First-principles data

Calculations on trigonal KNaZn2Sb2 (P-3m1) with r2SCAN meta-GGA yield a theoretical minimum direct band gap of 1.051 eV.